DFT results

Crystal & System & Functional & Remark & Result \\
\hline
hydrogenated amorphous silicon carbon nitride (SiCN:H) with 39 at.% H (model composition Si36N22C28H54) & reaction Si-N + H2O → Si-OH + H-N of one molecule with one Si-N bond, molecule adsorbed but not yet reacted at one 1.72 Å bond chosen as representative, with 4 N around the target Si and 3 Si around the leaving N, at 120° and 127° to the bond & r2SCAN+rVV10 & the glass is a bond-switching model & partial charge of the attacked silicon from Bader analysis 3.09 e; atoms-in-molecules (AIM) net charge of the leaving nitrogen -2.32 e; AIM charge on the oxygen atom from the reactant molecule -1.23 e; Bader charge on the transferred H atom 0.62 e \\
Lu-substituted polar orthorhombic ZrO2 with Lu on 6.25% of cation sites and 1.56% of the O sites vacant to compensate it & zero stress, one Zr30Lu2O63 SQS supercell, best unconstrained minimum-energy path found for switching 32 f.u. & DFT (PBEsol) & not checked against measurements & activation barrier for ferroelectric switching 26.9 meV per formula unit \\
cyclic CCH2CH2CH(O)CHCH2CH2CH adsorbed on the Ru(0001) surface & - & rev-vdW-DF2 & - & shortest adsorbate-to-substrate O–Ru bond distance 1.97 angstrom; shortest adsorbate-to-substrate C–Ru bond distance 2.06 angstrom; shortest adsorbate-to-substrate H–Ru bond distance 1.85 angstrom; internal O-C bond length of the adsorbate 1.41 angstrom; longest carbon-carbon bond length in the adsorbate 1.54 angstrom; internal C-H bond length of the adsorbate 1.19 angstrom \\
reaction IrCp(CO)2* + O* → Ir(CO)2* + cyclo[CH(O)CHCHCHCH]* on Ir(111) & - & r2SCAN+rVV10//rev-vdW-DF2 & the same calculation in rev-vdW-DF2 missed its lab check; the saddle is only one stage's, and another may be higher; DFT didn't follow the whole path & activation energy relative to the separately adsorbed reactants 1.61 eV \\
a single Ir adatom on W(110) under 1.5% of biaxial compression & - & r2SCAN+rVV10 & - & d_min(adatom–W) at the saddle point of the lowest-energy hopping path 2.38 angstrom; vertical distance above the clean surface's outermost atom at the saddle of the minimum-barrier hop 1.91 angstrom; Bader partial charge at the lowest-barrier hop's transition state -0.81 e; absolute Hirshfeld spin moment of the adatom at the saddle point of the easiest hop 0.00 Bohr magnetons \\
gas-phase dissociation AlH2(OtBu)⁺ → AlH(OtBu)⁺ (rearranged) + H & - & ωB97M-V//ωB97X-D3(BJ) & not checked against measurements & energy of dissociation at 0 K 0.82 eV \\
the aqueous equilibrium [SiO2(OH)2]²⁻ + C6H5NO2 ⇌ [SiO2(C6H4NO2)(OH)]²⁻ + H2O & ligand, in any protonation state: picolinate & ωB97M-V/SMD//B3LYP-D4 with 12 explicit outer waters & not checked against measurements, and ωB97M-V/SMD's mean absolute error on binding constants is 1.8 log units & log10(K_eq) at T = 25 °C -8.9; standard Gibbs free energy of reaction at 25 °C 50.5 kJ/mol \\
one Rh atom on free-standing monolayer 1H-MoSe2 with one Mo vacancy & where it lands & r2SCAN+rVV10 & this method missed its lab check & distance from the sheet's mid-plane 2.50 angstrom \\